Simulation summary

dissociative electron capture by PtF yielding Pt⁻ + F in the gas phase / CCSD(T)//ωB97X-D3(BJ) (remark: not checked against measurements) / thermodynamic energy threshold E_thr at 0 K: 1.33 eV
a-InGaZnO (In:Ga:Zn = 4:1:1), O atom (neighbours In at 2.10 Å (which has 5 O), In at 2.12 Å (5 O), In at 2.20 Å (5 O); 5.63 Å from the defect) at an O vacancy holding one H (charge 0; as H on metal; the missing O was bonded to 2 In, 1 Ga and 1 Zn; nearest metals Zn at 2.0 Å, In at 2.3 Å, In at 2.3 Å, Ga at 2.3 Å and Ga at 3.3 Å) / LAK on r2SCAN geometries (remark: a learned potential made the glass; it may ionize in a larger cell; this form is never the stable one in HSE06) / s-orbital spin population in the atom's PAW sphere: 0.007 electrons / spin-up minus spin-down p occupancy of the atom's PAW sphere: 0.050 electrons